Relaxed structures from a DFT study of Sc on Al's site at the threading mixed (a+c) dislocation in AlN (P63mc)

They can include metastable forms and reference structures, such as a clean host or a free molecule. Learned potentials proposed many of the starting structures, and made any amorphous part.

The defect in the dipole's cell (Al335N336Sc, charge +1, net moment 1 μB), relaxed in r2SCAN:
672
Lattice="18.421 -18.8895 1.8583 18.7425 18.8895 -2.6399 0 0 9.9566" pbc="T T T"
N 16.71 11.749 -1.474
N 22.895 11.656 -1.547
Al 27.486 7.249 -1.382
N 19.833 11.7 -1.428
Al 25.939 9.857 -1.261
N 21.558 14.377 -1.284
N 15.305 14.513 -1.349
N 18.471 14.423 -1.247
Al 24.433 7.212 -1.068
Al 13.503 9.94 -1.147
Al 26.057 4.585 -1.016
Al 15.114 7.203 -0.998
Al 22.876 9.874 -0.997
Al 24.463 12.521 -1.019
N 20.385 17.099 -0.981
N 17.299 17.159 -0.975
Al 18.26 7.216 -0.883
Al 21.367 7.204 -0.906
Al 16.657 9.923 -0.942
Al 19.788 9.897 -0.892
Al 15.145 12.659 -0.932
Al 27.881 2.045 -0.752
Al 16.835 4.515 -0.796
Al 19.956 4.52 -0.765
Al 23.031 4.523 -0.832
Al 18.303 12.602 -0.796
Al 21.408 12.57 -0.824
Al 34.498 0.993 -0.656
Al 31.411 1.249 -0.661
Al 24.835 1.854 -0.662
Al 18.677 1.82 -0.576
Al 21.761 1.821 -0.597
Al 16.958 15.336 -0.605
Al 20.073 15.285 -0.58
Al 29.577 -0.482 -0.538
Al 23.581 -0.879 -0.38
Al 26.654 -0.803 -0.388
N 31.861 4.655 -0.316
Al 18.903 18.01 -0.282
Al 25.448 -3.564 -0.111
Al 9.44 0.452 -0.076
Al 33.421 3.706 -0.104
Al 6.551 0.776 0.05
N 7.096 4.414 -0.017
N 30.451 -4.244 0.054
Al 3.495 0.866 0.056
Al 27.192 -6.249 0.182
Al 13.179 -3.683 0.235
Al 28.641 -3.46 0.162
N 8.838 7.099 0.303
Al 5.433 3.536 0.384
N 29.001 4.641 0.389
N 10.377 4.27 0.48
N 27.452 7.244 0.499
N 10.409 9.915 0.459
Al 30.377 -6.125 0.562
N 8.719 -4.668 0.634
Al 8.622 3.432 0.6
N 25.904 9.876 0.624
Al 11.769 -6.371 0.712
Al 7.198 6.206 0.7
N 11.969 7.117 0.656
N 7.175 -7.279 0.795
Al 30.572 3.857 0.774
N 24.42 7.209 0.819
N 13.525 9.945 0.769
N 32.622 -1.58 0.899
N 26.064 4.558 0.867
Al 29.03 6.409 0.932
N 15.13 7.194 0.915
N 22.854 9.887 0.895
N 24.415 12.557 0.868
Al 10.257 -9.014 0.987
Al 10.274 -3.874 1.001
N 13.68 4.411 0.965
Al 10.366 6.123 1.044
N 18.271 7.211 1.021
N 21.368 7.201 0.99
N 16.666 9.93 0.966
N 19.782 9.907 1.008
N 15.16 12.679 0.978
Al 32.191 -3.425 1.078
N 27.929 1.968 1.131
N 16.856 4.496 1.112
N 19.976 4.507 1.135
N 23.047 4.509 1.061
Al 27.477 9.009 1.057
N 18.289 12.623 1.107
N 21.375 12.597 1.072
Al 8.745 -6.414 1.206
N 5.822 -4.579 1.165
N 34.49 1.039 1.245
N 31.41 1.394 1.224
N 24.864 1.828 1.234
Al 11.941 8.971 1.2
N 29.548 -0.535 1.332
N 12.501 1.609 1.328
N 15.606 1.762 1.315
N 18.701 1.801 1.326
N 21.788 1.804 1.303
Al 25.984 6.351 1.332
N 20.021 15.321 1.319
N 16.917 15.364 1.297
Al 27.632 3.76 1.438
Al 13.559 6.257 1.42
Al 24.41 8.986 1.38
Al 13.528 11.777 1.364
N 7.791 -1.971 1.495
N 20.522 -0.907 1.534
N 23.602 -0.898 1.519
N 26.661 -0.833 1.504
Al 12.163 3.438 1.541
Al 15.081 9.021 1.462
Al 22.912 11.652 1.542
N 4.723 -1.838 1.6
N 11.315 -1.337 1.629
N 14.35 -0.998 1.634
N 17.438 -0.919 1.569
Al 34.261 -0.8 1.59
Al 16.716 6.315 1.6
Al 19.839 6.313 1.639
Al 22.928 6.309 1.554
Al 18.223 9.015 1.584
Al 21.333 8.991 1.558
Al 16.696 11.729 1.599
N 18.852 18.051 1.616
N 22.323 -14.389 1.707
N 19.207 -14.338 1.721
Al 7.384 -3.752 1.728
N 22.34 -3.617 1.733
Al 31.309 -0.518 1.739
Al 15.322 3.582 1.719
Al 24.611 3.636 1.655
Al 19.831 11.688 1.651
Al 15.271 14.464 1.682
N 19.243 -3.614 1.754
N 25.467 -3.591 1.793
N 9.413 0.484 1.787
Al 18.45 3.614 1.778
Al 21.546 3.613 1.759
N 33.392 3.788 1.764
Al 18.449 14.394 1.818
Al 21.545 14.355 1.798
Al 18.841 -17.978 1.937
N 16.152 -14.268 1.88
N 20.934 -11.687 1.87
N 24.081 -11.737 1.929
N 22.551 -9.02 1.934
N 20.94 -6.317 1.876
N 24.065 -6.322 1.914
N 16.174 -3.636 1.864
N 6.558 0.815 1.94
Al 23.363 0.918 1.943
Al 26.455 0.996 1.88
Al 29.547 1.356 1.902
N 17.838 -11.644 1.97
N 19.432 -8.992 1.958
N 17.844 -6.309 1.962
Al 4.395 -3.647 1.978
N 28.638 -3.467 2.034
Al 14.127 0.832 2.01
N 3.509 0.894 1.954
Al 17.195 0.897 1.992
Al 20.277 0.907 1.977
Al 33.046 2.007 2.018
N 16.345 -8.982 2.133
N 25.695 -9.028 2.056
N 27.215 -6.265 2.09
N 13.153 -3.762 2.102
Al 17.283 17.119 2.094
Al 20.363 17.071 2.093
Al 20.735 -15.297 2.208
N 14.78 -6.344 2.186
Al 19.014 -1.803 2.209
Al 22.095 -1.801 2.184
Al 25.182 -1.765 2.193
Al 28.269 -1.625 2.198
Al 11.173 0.521 2.174
Al 17.67 -15.255 2.29
N 14.769 -11.614 2.251
Al 15.945 -1.825 2.283
Al 9.481 -1.481 2.329
Al 6.342 -1.02 2.275
Al 3.242 -0.926 2.329
N 5.452 3.57 2.291
Al 19.379 -12.579 2.448
Al 22.477 -12.618 2.422
Al 20.81 -4.508 2.377
Al 23.923 -4.5 2.396
Al 12.897 -1.972 2.394
Al 20.986 -9.902 2.511
N 13.271 -8.977 2.454
Al 19.406 -7.199 2.524
Al 22.506 -7.213 2.494
N 30.41 -6.142 2.487
Al 17.739 -4.506 2.454
Al 27.085 -4.424 2.542
N 8.635 3.436 2.489
N 30.452 3.685 2.544
Al 16.326 -12.531 2.642
Al 17.905 -9.876 2.619
Al 24.106 -9.932 2.555
Al 25.644 -7.2 2.599
N 11.719 -6.348 2.591
Al 8.191 1.593 2.646
N 7.224 6.223 2.609
N 11.732 -11.603 2.687
Al 27.247 -9.95 2.75
Al 16.347 -7.202 2.694
Al 14.719 -4.552 2.654
Al 5.11 1.741 2.651
Al 2.029 1.8 2.652
N 10.147 -3.668 2.773
Al 31.989 4.607 2.831
N 28.978 6.341 2.813
Al 14.845 -9.854 2.884
N 10.211 -9.001 2.868
Al 28.795 -7.128 2.862
N 27.433 8.97 2.941
Al 13.301 -12.488 3.047
Al 13.3 -7.209 3.014
N 32.163 -3.425 2.988
Al 7.101 4.373 3.045
N 10.421 6.124 2.966
N 8.691 -6.367 3.085
Al 11.706 -4.558 3.105
Al 30.437 -4.317 3.104
N 11.976 8.962 3.117
N 25.939 6.314 3.216
Al 11.795 -9.852 3.277
N 27.563 3.696 3.318
N 13.588 6.243 3.33
N 24.376 8.966 3.268
N 13.556 11.793 3.276
N 12.145 3.448 3.433
N 22.894 6.283 3.449
Al 8.807 7.083 3.364
N 15.099 9.021 3.372
N 22.896 11.656 3.432
Al 10.266 -7.249 3.456
N 34.22 -0.765 3.48
N 24.563 3.598 3.547
Al 29.156 4.605 3.502
N 16.714 6.302 3.505
N 19.819 6.297 3.539
N 18.222 9.016 3.488
N 21.316 8.984 3.454
Al 10.373 9.898 3.522
N 16.709 11.752 3.508
N 7.284 -3.668 3.593
N 31.285 -0.524 3.612
N 15.302 3.561 3.625
Al 10.424 4.296 3.566
Al 27.5 7.229 3.594
N 19.834 11.7 3.55
N 15.345 14.525 3.608
N 18.42 3.589 3.682
N 21.506 3.582 3.658
Al 11.951 7.124 3.716
Al 25.943 9.852 3.717
N 18.485 14.424 3.724
N 21.563 14.377 3.693
N 18.848 -17.947 3.838
Al 8.838 -4.628 3.752
N 23.318 0.883 3.844
N 26.411 0.961 3.78
N 29.5 1.305 3.784
Al 13.504 9.941 3.832
Al 7.222 -7.26 3.893
N 4.326 -3.601 3.869
Al 32.628 -1.656 3.941
N 14.1 0.797 3.905
N 17.16 0.864 3.891
N 20.236 0.873 3.878
N 33.024 2.044 3.896
Al 24.437 7.211 3.91
N 11.153 0.551 4.049
Al 13.657 4.452 4.026
Al 26.07 4.588 3.959
Al 15.114 7.204 3.98
Al 16.656 9.924 4.037
Al 22.877 9.873 3.981
Al 24.465 12.519 3.959
Al 15.142 12.664 4.046
N 20.387 17.101 3.996
N 17.301 17.17 4.004
N 20.748 -15.271 4.11
N 18.973 -1.837 4.108
N 22.056 -1.833 4.085
N 25.148 -1.799 4.094
N 28.228 -1.671 4.089
Al 23.035 4.524 4.145
Al 18.26 7.217 4.095
Al 21.368 7.204 4.072
Al 19.788 9.897 4.087
N 17.669 -15.227 4.183
N 15.904 -1.865 4.179
N 9.425 -1.381 4.231
N 6.282 -0.966 4.177
N 3.184 -0.88 4.229
Al 31.374 1.267 4.221
Al 27.87 2.026 4.217
Al 16.835 4.516 4.182
Al 19.957 4.521 4.213
Al 18.306 12.603 4.181
Al 21.41 12.57 4.154
N 19.374 -12.562 4.344
N 22.487 -12.596 4.324
Al 5.835 -4.6 4.262
N 17.695 -4.536 4.347
N 20.777 -4.531 4.276
N 23.899 -4.522 4.302
N 12.878 -2.027 4.273
Al 34.484 0.978 4.313
Al 24.828 1.856 4.313
N 20.978 -9.896 4.41
N 19.379 -7.209 4.42
N 22.494 -7.221 4.397
N 27.061 -4.459 4.443
Al 29.562 -0.499 4.434
Al 12.502 1.675 4.398
Al 15.588 1.792 4.389
Al 18.676 1.82 4.402
Al 21.758 1.821 4.381
Al 17 15.343 4.383
Al 20.083 15.285 4.398
N 16.306 -12.512 4.526
N 17.881 -9.872 4.51
N 24.114 -9.927 4.462
N 25.649 -7.213 4.512
N 14.656 -4.59 4.538
N 8.139 1.656 4.537
Al 17.372 -17.037 4.564
N 16.302 -7.218 4.583
Al 7.739 -2.045 4.594
Al 17.418 -0.895 4.647
Al 20.496 -0.889 4.611
Al 23.571 -0.878 4.598
Al 26.63 -0.792 4.586
N 1.979 1.842 4.552
N 5.066 1.788 4.551
N 27.271 -9.962 4.666
Al 4.694 -1.87 4.677
Al 11.287 -1.215 4.724
Al 14.336 -0.955 4.71
N 31.889 4.65 4.693
Al 18.912 18.014 4.698
Al 19.251 -14.371 4.804
Al 22.348 -14.418 4.781
N 14.804 -9.865 4.769
N 28.813 -7.155 4.777
Al 19.225 -3.597 4.833
Al 22.311 -3.601 4.807
N 13.259 -12.512 4.924
Al 20.951 -11.699 4.948
N 13.241 -7.241 4.898
Al 16.171 -3.609 4.95
Al 25.422 -3.569 4.865
Al 9.439 0.452 4.902
Al 33.445 3.705 4.876
Al 16.223 -14.307 4.968
Al 24.077 -11.75 4.998
Al 19.444 -8.989 5.04
Al 22.545 -9.019 5.008
Al 17.849 -6.295 5.045
Al 20.93 -6.305 4.953
Al 24.041 -6.309 4.986
N 11.621 -4.639 4.973
N 30.297 -4.32 4.987
Al 28.566 -3.458 5.043
Al 6.55 0.776 5.028
Al 3.493 0.865 5.034
N 7.095 4.412 4.961
Al 17.878 -11.656 5.057
Al 25.673 -9.032 5.123
N 11.747 -9.886 5.158
Al 16.374 -8.977 5.221
Al 27.177 -6.254 5.16
Al 13.178 -3.685 5.213
Al 14.833 -11.629 5.343
N 10.208 -7.287 5.336
Al 14.801 -6.322 5.281
N 8.835 7.094 5.282
Al 5.432 3.535 5.362
N 29.086 4.548 5.406
N 10.398 9.897 5.439
Al 13.316 -8.985 5.55
Al 30.341 -6.172 5.512
N 10.377 4.268 5.459
N 27.471 7.217 5.473
N 8.72 -4.672 5.612
Al 8.621 3.432 5.578
N 11.969 7.114 5.634
N 25.91 9.867 5.601
Al 11.77 -6.375 5.691
Al 30.676 3.605 5.688
Al 7.196 6.204 5.678
N 13.532 9.935 5.749
Al 11.802 -11.624 5.787
N 7.176 -7.283 5.774
N 26.075 4.554 5.839
N 24.427 7.205 5.798
N 24.418 12.553 5.846
N 32.65 -1.508 5.859
N 13.68 4.41 5.943
Al 29.054 6.364 5.893
N 15.132 7.191 5.893
N 16.667 9.93 5.944
N 22.857 9.885 5.873
Al 10.262 -9.023 5.966
Al 10.275 -3.878 5.979
N 23.05 4.51 6.038
Al 10.365 6.121 6.022
N 18.272 7.211 5.999
N 21.37 7.201 5.968
Al 27.484 8.991 6.029
N 19.783 9.906 5.986
N 15.156 12.692 5.957
N 5.824 -4.58 6.143
Al 32.416 -3.321 6.149
N 31.306 1.61 6.126
N 27.908 1.941 6.105
N 16.857 4.495 6.09
N 19.976 4.507 6.113
N 18.292 12.625 6.084
N 21.377 12.596 6.05
Al 8.747 -6.418 6.185
N 34.469 1.061 6.226
N 24.854 1.833 6.212
Al 11.941 8.967 6.176
N 29.561 -0.536 6.316
N 12.501 1.609 6.306
N 15.605 1.762 6.293
N 18.7 1.801 6.304
N 21.783 1.805 6.281
Al 25.993 6.344 6.309
Al 13.522 11.767 6.344
N 20.032 15.322 6.298
N 16.954 15.368 6.284
Al 27.632 3.731 6.406
Al 13.56 6.256 6.398
Al 15.083 9.017 6.441
Al 24.414 8.983 6.358
N 17.32 -16.998 6.462
N 7.792 -1.972 6.473
N 17.436 -0.919 6.548
N 20.518 -0.906 6.512
N 23.592 -0.895 6.497
N 26.634 -0.81 6.479
Al 12.162 3.437 6.519
Al 22.931 6.309 6.531
Al 21.335 8.99 6.536
Al 22.914 11.65 6.52
N 4.724 -1.838 6.578
N 11.315 -1.337 6.607
N 14.349 -0.998 6.613
Al 34.287 -0.77 6.586
Al 24.613 3.64 6.634
Al 16.717 6.313 6.578
Al 19.84 6.313 6.617
Al 18.224 9.015 6.563
Al 16.696 11.73 6.573
Al 19.832 11.686 6.629
N 18.864 18.056 6.595
N 22.323 -14.389 6.685
N 19.21 -14.339 6.699
Al 7.386 -3.753 6.705
N 19.239 -3.614 6.733
N 22.329 -3.617 6.712
Al 31.314 -0.515 6.717
Al 15.322 3.582 6.697
Al 21.547 3.614 6.736
Al 15.319 14.469 6.703
N 20.934 -11.687 6.848
N 16.172 -3.636 6.843
N 25.43 -3.588 6.772
N 9.412 0.483 6.765
Al 18.45 3.614 6.757
N 33.381 3.808 6.761
Al 18.469 14.391 6.807
Al 21.552 14.354 6.778
Al 18.837 -17.982 6.914
N 16.164 -14.269 6.854
N 24.081 -11.737 6.908
N 17.839 -11.644 6.949
N 19.432 -8.992 6.936
N 22.549 -9.021 6.912
N 17.843 -6.31 6.94
N 20.938 -6.318 6.854
N 24.06 -6.322 6.893
N 28.494 -3.405 6.898
N 6.557 0.815 6.918
N 3.507 0.895 6.933
Al 23.356 0.92 6.921
Al 26.431 1.003 6.869
Al 29.486 1.296 6.867
N 25.694 -9.029 7.035
Al 4.398 -3.647 6.955
Al 14.126 0.832 6.988
Al 17.194 0.897 6.97
Al 20.275 0.907 6.956
Al 33.035 2.033 7
N 16.344 -8.982 7.11
N 27.209 -6.257 7.073
N 13.152 -3.762 7.08
Al 28.227 -1.61 7.147
Al 17.302 17.124 7.082
Al 20.371 17.072 7.074
Al 20.736 -15.298 7.186
N 14.769 -11.615 7.227
N 14.779 -6.345 7.165
Al 19.012 -1.803 7.188
Al 22.09 -1.801 7.163
Al 25.17 -1.762 7.17
Al 11.172 0.52 7.152
Al 17.674 -15.259 7.263
Al 15.944 -1.825 7.261
Al 9.482 -1.483 7.307
Al 6.343 -1.02 7.253
Al 3.245 -0.926 7.308
N 5.452 3.571 7.27
Al 19.379 -12.58 7.426
Al 22.477 -12.618 7.4
N 13.269 -8.98 7.433
N 30.4 -6.237 7.429
Al 17.737 -4.506 7.432
Al 20.805 -4.508 7.356
Al 23.908 -4.501 7.377
Al 12.897 -1.972 7.372
Al 20.985 -9.903 7.489
Al 24.105 -9.932 7.533
Al 19.405 -7.199 7.503
Al 22.503 -7.214 7.472
Al 27.051 -4.403 7.505
N 8.634 3.436 7.468
N 30.374 3.868 7.465
Al 16.327 -12.531 7.617
Al 17.905 -9.876 7.596
Al 25.641 -7.199 7.576
N 11.718 -6.35 7.57
Al 14.718 -4.553 7.632
Al 8.191 1.593 7.624
Al 5.11 1.741 7.63
Al 2.029 1.802 7.631
N 7.225 6.225 7.588
N 11.735 -11.613 7.663
Al 27.241 -9.958 7.731
Al 16.346 -7.202 7.672
N 10.213 -9.007 7.846
Al 28.788 -7.153 7.841
N 10.146 -3.668 7.75
Al 32 4.699 7.779
N 28.964 6.373 7.775
Al 14.845 -9.856 7.86
Sc 30.337 -4.207 7.906
N 10.421 6.126 7.945
N 27.429 8.979 7.914
Al 13.302 -12.5 8.018
Al 13.299 -7.211 7.992
N 32.313 -3.326 7.993
Al 7.101 4.375 8.024
N 8.693 -6.37 8.063
Al 11.705 -4.559 8.083
N 11.977 8.963 8.094
N 25.937 6.313 8.197
N 24.375 8.967 8.247
Al 11.795 -9.861 8.254
N 27.526 3.681 8.268
N 13.587 6.244 8.309
Al 8.81 7.087 8.343
N 13.554 11.792 8.264
Al 10.267 -7.254 8.434
N 12.144 3.449 8.411
N 22.893 6.282 8.426
N 15.1 9.02 8.352
N 21.316 8.984 8.432
N 34.251 -0.739 8.472
N 24.554 3.595 8.527
Al 10.424 4.297 8.544
Al 29.04 4.672 8.505
N 16.714 6.301 8.483
N 19.818 6.296 8.517
N 18.223 9.015 8.466
Al 10.384 9.911 8.502
N 7.286 -3.67 8.571
N 31.316 -0.498 8.57
N 15.302 3.561 8.604
N 21.504 3.581 8.636
Al 8.839 -4.63 8.73
N 18.419 3.589 8.66
Al 11.951 7.126 8.694
N 18.843 -17.943 8.816
N 4.331 -3.603 8.847
N 23.325 0.881 8.823
N 26.431 0.959 8.771
N 29.547 1.367 8.757
Al 7.225 -7.266 8.869
N 14.101 0.798 8.883
N 17.162 0.864 8.87
N 20.239 0.873 8.857
N 33.013 2.053 8.873
Al 32.671 -1.626 8.956
N 11.154 0.551 9.027
Al 13.657 4.453 9.004
N 20.746 -15.27 9.088
N 18.976 -1.836 9.087
N 22.063 -1.833 9.064
N 25.164 -1.797 9.074
N 28.265 -1.672 9.051
N 17.664 -15.221 9.159
Al 5.838 -4.603 9.24
N 15.905 -1.864 9.157
N 9.426 -1.382 9.209
N 6.284 -0.967 9.155
N 3.189 -0.88 9.207
N 19.374 -12.56 9.322
N 22.487 -12.595 9.302
N 17.698 -4.534 9.325
N 20.784 -4.529 9.256
N 23.918 -4.519 9.285
N 12.879 -2.026 9.251
N 20.979 -9.895 9.388
N 24.117 -9.924 9.441
N 19.381 -7.208 9.399
N 22.498 -7.219 9.376
N 27.129 -4.435 9.437
Al 12.502 1.675 9.376
Al 15.589 1.792 9.367
Al 17.37 -17.027 9.544
N 16.305 -12.505 9.505
N 17.882 -9.869 9.489
N 25.659 -7.205 9.49
N 14.658 -4.588 9.516
N 8.139 1.656 9.515
N 1.982 1.844 9.53
N 5.067 1.788 9.529
N 27.275 -9.955 9.648
N 16.305 -7.213 9.56
Al 7.741 -2.046 9.572
Al 17.42 -0.895 9.625
Al 20.5 -0.89 9.59
N 14.808 -9.85 9.746
Al 4.698 -1.871 9.656
Al 11.288 -1.215 9.702
Al 14.337 -0.954 9.688
Al 19.25 -14.369 9.782
Al 22.348 -14.417 9.76
N 28.839 -7.129 9.764
Al 19.229 -3.596 9.812
Al 22.32 -3.6 9.787
N 13.259 -12.453 9.897
Al 20.952 -11.698 9.927
N 13.242 -7.235 9.876
Al 20.933 -6.304 9.932
Al 16.173 -3.608 9.928
Al 16.226 -14.297 9.955
Al 17.88 -11.653 10.035
Al 24.078 -11.748 9.977
Al 19.446 -8.987 10.018
Al 22.546 -9.017 9.987
Al 17.851 -6.293 10.024
Al 24.047 -6.308 9.966
N 11.62 -4.636 9.952
N 11.743 -9.87 10.136
Al 25.677 -9.027 10.103
Al 16.378 -8.969 10.199
Al 14.842 -11.605 10.322
N 10.207 -7.28 10.313
Al 14.802 -6.319 10.259
Al 13.317 -8.977 10.527
Al 11.79 -11.601 10.766
N 17.326 -16.988 11.439
